Calculated properties

BiSc2AlN4 (Pmmm) by GGA-PBEsol → formation energy -0.98 eV/atom
MgZnS2 (Pna21) by r²SCAN+D3(BJ) (remark: doubtful: it includes the strain energy of another functional's geometry) → formation energy -1.36 eV/atom
PtLaSiN (P4/nmm) by GGA-PBEsol → formation energy -1.30 eV/atom
Zr2CN (Pmma) by GGA-PBEsol → formation energy -1.32 eV/atom